First-principles data

r2SCAN on r2SCAN+rVV10 geometries run on clean monoclinic HfO₂(1̄11) slab, C atom (bonded to 2 C and F; one of 2 alike) of intact adsorbed hexafluorobutadiene, coverage 0.76 per nm² (remark: at best metastable, as a reacted form is lower) finished: Bader charge of C (ground state) = 0.55 e, Bader charge of C (with the core hole, counting its charge) = -0.52 e, adsorbate's gain of Bader electrons with the core hole (which overstates the charge transfer) = 0.24
r2SCAN on r2SCAN+rVV10 geometries run on bare NiSi(010), in the setting Pnma, whose b is the shortest axis, C atom (bonded to H, 2 C and Mg; one of 5 alike) of adsorbed MgCp2 (with a ligand detached from its metal), coverage 0.89 per nm² (remark: the thin slab distorts; the surface is metastable, as it has a lower form; partly dissociated, with a bond stretched by over 18%; at best metastable, as a reacted form is lower; a charge-transfer final state, so the main line may lie higher) finished: Bader charge of C (with the core hole, counting its charge) = -1.30 e, adsorbate's gain of Bader electrons with the core hole (which overstates the charge transfer) = 0.50
r2SCAN on r2SCAN+rVV10 geometries run on pristine aluminum (111) substrate, C atom (bonded to F and 2 C; one of 2 alike) of intact adsorbed hexafluorobutadiene, coverage 0.91 per nm² (remark: at best metastable, as a reacted form is lower) finished: Bader charge of C (ground state) = 0.56 e, Bader charge of C (with the core hole, counting its charge) = -0.52 e, adsorbate's gain of Bader electrons with the core hole (which overstates the charge transfer) = 0.63
r2SCAN on r2SCAN+rVV10 geometries run on (2×1)-reconstructed Si(100) surface with one Si–OH and one Si–H per dimer, all Si–OH on the same side of the row, C atom (in C4H12NSi; bonded to 3 H and C; one of 2 alike) of the adsorbed product of the step O-H* + SiH2(NEt2)2 → O-SiH2(NEt2)* + HNEt2, coverage 0.85 per nm² (remark: the surface is metastable, as it has a lower form; the product may have lower forms) finished: Bader charge of C (ground state) = 0.00 e, Bader charge of C (with the core hole, counting its charge) = -1.12 e, adsorbate's gain of Bader electrons with the core hole (which overstates the charge transfer) = 0.07, range of the initial-state C 1s shifts over the like atoms (highest less lowest) = 0.14 eV
r2SCAN on r2SCAN+rVV10 geometries run on non-crystalline InGaZnO₄ carrying 6.9 OH per nm² of surface, C atom (bonded to 3 H and N; one of 6 alike) of intact adsorbed Ga(NMe2)3, coverage 0.86 per nm² (remark: one small patch, and a learned potential made the glass; the surface is metastable, as it has a lower form; a bond of the surface opens) finished: Bader charge of C (ground state) = 0.39 e, Bader charge of C (with the core hole, counting its charge) = -0.75 e, adsorbate's gain of Bader electrons with the core hole (which overstates the charge transfer) = 0.13, range of the initial-state C 1s shifts over the like atoms (highest less lowest) = 0.82 eV
r2SCAN on r2SCAN+rVV10 geometries run on (101)-oriented α-cristobalite SiO₂ with a single-silanol surface concentration of 4.9 × 10¹⁴ cm⁻², C atom (bonded to 3 C and Sr; one of 10 alike) of intact adsorbed Sr(C5Me5)2, coverage 0.61 per nm² (remark: at best metastable, as a reacted form is lower) finished: Bader charge of C (ground state) = -0.17 e, Bader charge of C (with the core hole, counting its charge) = -1.27 e, adsorbate's gain of Bader electrons with the core hole (which overstates the charge transfer) = 0.06, range of the initial-state C 1s shifts over the like atoms (highest less lowest) = 0.41 eV